crystal & symmetry & theory & result \\
\hline
FeAs3O9 & Cc & r²SCAN+U & electron effective mass along [100] 15 m0 \\
CoRuZnGa intermetallic & I$\bar{4}$m2 & DFT-r2SCAN & free-carrier plasma frequency 4.44 eV; rms Fermi velocity ⟨v_F²⟩^(1/2) 4.95 ×10⁵ m/s; electrical resistivity times electron MFP 12.8 ×10⁻¹⁶ Ω m²; minimum unscreened plasma frequency 4.17 eV; largest principal value of ω$_{p}$ 4.56 eV; ρ × λ (best axis) 12.2 ×10⁻¹⁶ Ω m² \\
Mo$_{5}$SiP$_{2}$ & Immm & DFT-r2SCAN & mean Bader atomic volume of molybdenum 14.4 Å3; mean Bader atomic volume of silicon 15.9 Å3; mean Bader atomic volume of phosphorus 14.8 Å3 \\
C$_{20}$H$_{12}$N$_{2}$O$_{4}$Pb & P$\bar{1}$ & r²SCAN+rVV10 & rigidity modulus 4.8 GPa; Young's modulus 13.0 GPa; Poisson's ratio 0.34; crystallographic density D$_{x}$ 2.21 g/cc; bulk modulus under hydrostatic loading 10.3 GPa; universal anisotropy 16 \\
rubidium thallium chloride (RbTlCl$_{2}$) & P4/mmm & r²SCAN+rVV10 & mean atomic volume 28.2 Å³ per atom \\
Sc$_{2}$NiIn intermetallic & P4/mmm & DFT-r2SCAN & mean Bader atomic volume of scandium 12.0 Å3; mean Bader atomic volume of nickel 22.2 Å3; mean Bader atomic volume of indium 29.7 Å3 \\
lanthanum gallium phosphide (La$_{2}$GaP) & Cmcm & r²SCAN+rVV10 & absorptive part ε$_{2}$ of the interband dielectric function averaged from 800 to 2500 nm 12 \\
Sc$_{5}$Pt$_{4}$Sn intermetallic & P4/mmm & DFT-r2SCAN & maximum ρλ over the transport axes 34.5 ×10⁻¹⁶ Ω m² \\
La₁₄AlBi & P4/mmm, tetragonal & DFT-r2SCAN & average Bader charge of La 0.23 e; average Bader charge of Al -1.58 e; average Bader charge of Bi -1.68 e \\
LaY$_{2}$Cu$_{6}$ intermetallic & P6/mmm & DFT-r2SCAN & real relative permittivity (n² − k²) at 633 nm -14; Im(ε) at 633 nm 7.7 \\
Au6GaAl & I4/mmm & DFT-r2SCAN & ΔH$_{f}$ -0.11 eV/atom \\
Cs4Rb3KBr8 & R-3m & r²SCAN+rVV10 & mean atomic volume 42.8 Å³ per atom \\